Compound  Space group  Method  Result
CNb2Se2  #166  r2SCAN+rVV10  states at the Fermi level per eV per atom of its element (Nb 4d) 0.31; states at the Fermi level per eV per atom of its element (C 2p) 0.066; states at the Fermi level per eV per atom of its element (Se 4p) 0.15
AuBaInSn2  #44  r2SCAN meta-GGA  states at the Fermi level per eV per atom of its element (Ba 5d) 0.26; states at the Fermi level per eV per atom of its element (Au 5d) 0.069; states at the Fermi level per eV per atom of its element (In 5s) 0.070; states at the Fermi level per eV per atom of its element (In 5p) 0.32; states at the Fermi level per eV per atom of its element (Sn 5s) 0.049; states at the Fermi level per eV per atom of its element (Sn 5p) 0.33
InSeY2  #63  r2SCAN+rVV10  states at the Fermi level per eV per atom of its element (Y 4d) 0.64; states at the Fermi level per eV per atom of its element (In 5s) 0.015; states at the Fermi level per eV per atom of its element (In 5p) 0.35; states at the Fermi level per eV per atom of its element (Se 4p) 0.048
SrNi2P2  I4/mmm  r2SCAN meta-GGA  states at the Fermi level per eV per atom of its element (Sr 4d) 0.37; states at the Fermi level per eV per atom of its element (Ni 3d) 0.68; states at the Fermi level per eV per atom of its element (P 3p) 0.49
Au2Pd3Ta  #65  r2SCAN meta-GGA  states at the Fermi level per eV per atom of its element (Ta 5d) 0.88; states at the Fermi level per eV per atom of its element (Pd 4d) 0.16; states at the Fermi level per eV per atom of its element (Au 5d) 0.054
Mo7Nb3  #12  r2SCAN meta-GGA  states at the Fermi level per eV per atom of its element (Nb 4d) 0.32; states at the Fermi level per eV per atom of its element (Mo 4d) 0.42
AgTe5  Cm  r2SCAN+rVV10  states at the Fermi level per eV per atom of its element (Ag 4d) 0.086; states at the Fermi level per eV per atom of its element (Te 5s) 0.018; states at the Fermi level per eV per atom of its element (Te 5p) 0.41
Fe6Zn2Ga  C2/m  r2SCAN meta-GGA  states at the Fermi level per eV per atom of its element (Fe 3d) 0.55; states at the Fermi level per eV per atom of its element (Zn 3d) 0.020; states at the Fermi level per eV per atom of its element (Ga 4s) 0.049; states at the Fermi level per eV per atom of its element (Ga 4p) 0.29
Sc3CuSe  C2/m  r2SCAN meta-GGA  states at the Fermi level per eV per atom of its element (Sc 3d) 0.66; states at the Fermi level per eV per atom of its element (Cu 3d) 0.077; states at the Fermi level per eV per atom of its element (Se 4p) 0.032
Ta6VPd  I4/mmm  r2SCAN meta-GGA  states at the Fermi level per eV per atom of its element (Ta 5d) 0.58; states at the Fermi level per eV per atom of its element (V 3d) 1.23; states at the Fermi level per eV per atom of its element (Pd 4d) 0.22
PdSnTe3  P21/m  r2SCAN+rVV10  states at the Fermi level per eV per atom of its element (Pd 4d) 0.28; states at the Fermi level per eV per atom of its element (Sn 5s) 0.095; states at the Fermi level per eV per atom of its element (Sn 5p) 0.18; states at the Fermi level per eV per atom of its element (Te 5s) 0.023; states at the Fermi level per eV per atom of its element (Te 5p) 0.37
B3BeMo3Ta  #38  r2SCAN meta-GGA  states at the Fermi level per eV per atom of its element (Ta 5d) 0.41; states at the Fermi level per eV per atom of its element (Mo 4d) 0.82; states at the Fermi level per eV per atom of its element (B 2p) 0.094
BaAl4  I4/mmm  r2SCAN meta-GGA  states at the Fermi level per eV per atom of its element (Ba 5d) 0.22; states at the Fermi level per eV per atom of its element (Al 3p) 0.18
Al2HfPt  #63  r2SCAN meta-GGA  states at the Fermi level per eV per atom of its element (Hf 5d) 0.67; states at the Fermi level per eV per atom of its element (Pt 5d) 0.14; states at the Fermi level per eV per atom of its element (Al 3p) 0.15
BaN4NiZr2  #63  r2SCAN meta-GGA  states at the Fermi level per eV per atom of its element (Ba 5d) 0.033; states at the Fermi level per eV per atom of its element (Ni 3d) 0.47; states at the Fermi level per eV per atom of its element (Zr 4d) 0.045; states at the Fermi level per eV per atom of its element (N 2p) 0.091
O2Sc2Te  #194  r2SCAN meta-GGA  states at the Fermi level per eV per atom of its element (Sc 3d) 0.028; states at the Fermi level per eV per atom of its element (O 2p) 0.002; states at the Fermi level per eV per atom of its element (Te 5s) 0.001; states at the Fermi level per eV per atom of its element (Te 5p) 0.020